First-principles data

Crystal & Space group & System & Method & Remark & Interatomic distance between F and the closest of the silicon atoms neighboring it or its unrelaxed position [Å] & Fluorine–silicon separation (2nd closest Si atom neighbouring F or its initial position) [Å] & F–Si distance (3rd to 4th nearest Si among the neighbors of F and of its initial site) [Å] \\
\hline
4H-SiC & #186 & F$_{C}$, 4H polytype, hexagonal (h) C site, neutral, 1 unpaired electron, F relaxed off the site & hybrid DFT (HSE06) & from a small supercell, whose images affect the defect strongly & 1.67 & 2.16 & 2.44 \\